Computed values

| formula | space group | case | theory | remark | result | experimental value |
|---|---|---|---|---|---|---|
| (Ca, Hf) co-doped layered hexagonal AlN with 16.7% Ca and 16.7% Hf on the cation sites, layers held flat | - | stress-free, one quasi-random Al32Ca8Hf8N48 cell | r2SCAN+rVV10 | not checked against measurements | lattice parameter a 3.477 Å; unit-cell dimension along the c axis 4.392 Å | - |
| rutile modification of TiO2 | - | (110) film at -0.5% biaxial strain, space group Imma, the ideal rutile cell's axes a ≤ b | r2SCAN+rVV10 | not checked against measurements; its symmetry isn't settled | lattice parameter a 4.577 Å; lattice parameter b 4.577 Å; length of lattice vector c 2.936 Å; V/Z 30.75 Å^3; largest absolute difference between a cell angle and 90° 0.4 degrees | - |
| cubic In2O3 | - | - | r²SCAN | - | lattice parameter a 10.176 Å | a = 10.14 Å (cubic) |
| B3-type GaN with Lu at 8.33% cation-site occupancy | - | stress-free, one quasi-random Ga44Lu4N48 cell | PBEsol | not checked against measurements | lattice parameter a 4.547 Å | - |
| RhBe | Pm-3m | - | RPBE | - | lattice parameter a 2.798 Å | a = 2.739 Å (CsCl type, X-ray diffraction) |
| polar orthorhombic (Pca21) HfO2 with Sc on 6.25% of the cation sites and compensating vacancies on 1.56% of the O sites | - | (001) film at -1% biaxial strain, one quasi-random Hf30Sc2O63 cell | LDA | not checked against measurements | lattice parameter a 5.123 Å; lattice constant b 4.927 Å; unit-cell dimension along the c axis 5.043 Å | - |
| polar orthorhombic (Pca21) HfO2 with Dy on 18.8% of the cation sites and compensating vacancies on 4.69% of the O sites | - | stress-free, one quasi-random Hf26Dy6O61 cell | r2SCAN+rVV10 | not checked against measurements; the polar phase is strongly distorted | lattice parameter a 5.213 Å; lattice constant b 5.100 Å; unit-cell dimension along the c axis 5.124 Å | - |
| rutile TiO2 supercell (8 formula units) containing 1 interstitial Li plus 1 Sc substituting for Ti | - | lowest arrangement found, stress-free, space group P1, the ideal rutile cell's axes a ≤ b | r2SCAN+rVV10 | not checked against measurements | lattice parameter a 4.600 Å; lattice parameter b 4.736 Å; length of lattice vector c 2.964 Å; V/Z 32.28 Å^3; largest absolute difference between a cell angle and 90° 1.2 degrees | - |
| Li and Al co-doped wurtzite ZnO (4.17% and 4.17% of cation sites, respectively) | - | stress-free, one quasi-random Zn44Li2Al2O48 cell | r²SCAN | not checked against measurements | lattice parameter a 3.224 Å; unit-cell dimension along the c axis 5.189 Å | - |
| Zn and Si co-doped wurtzite GaN (8.33% and 8.33% of cation sites, respectively) | - | (0001) film at 0% biaxial strain, one quasi-random Ga40Zn4Si4N48 cell | PBEsol | not checked against measurements | lattice parameter a 3.168 Å; unit-cell dimension along the c axis 5.168 Å | - |
| CsCl-type ScPd | - | - | PBEsol | - | lattice parameter a 3.2666 Å | a = 3.282 Å (CsCl type) |
| YRhB4 | Pbam | axes c < a < b | r²SCAN | - | lattice parameter a 5.954 Å; lattice parameter b 11.547 Å; length of lattice vector c 3.557 Å | - |
| ZrO2:(La,Cl) in the polar Pca2₁ phase, 3.12% cation-site La and 1.56% anion-site Cl | - | stress-free, one quasi-random Zr31LaO63Cl cell | r²SCAN | not checked against measurements | lattice parameter a 5.321 Å; lattice constant b 5.110 Å; unit-cell dimension along the c axis 5.129 Å | - |
| B3-type Al0.67Sc0.33N with Ga at 33.3% cation-site occupancy | - | stress-free, one quasi-random Sc16Al16Ga16N48 cell | r²SCAN | - | lattice parameter a 4.580 Å | - |
| layered hexagonal (held flat) GaN with Lu on 8.33% of the cation sites | - | clamped to the wurtzite phase's (0001) plane at +2% biaxial strain, one quasi-random Ga44Lu4N48 cell | LDA | not checked against measurements | lattice parameter a 3.259 Å; unit-cell dimension along the c axis 4.815 Å | - |
| perovskite-phase SrTiO3 with Ca occupying 4 of the Sr sites in 8 formula units | - | one quasi-random cell, (001) film clamped to the lattice of SrRuO3, space group Pm, pseudocubic axes a ≤ b | LDA | not checked against measurements; for one orientation of the dopants | lattice parameter a 3.864 Å; lattice parameter b 3.864 Å; length of lattice vector c 3.778 Å; V/Z 56.41 Å^3 | - |